{"compound": "K2NiF4-type Sr2RuO4", "method": "r²SCANh", "formation energy [eV per atom]": -2.36}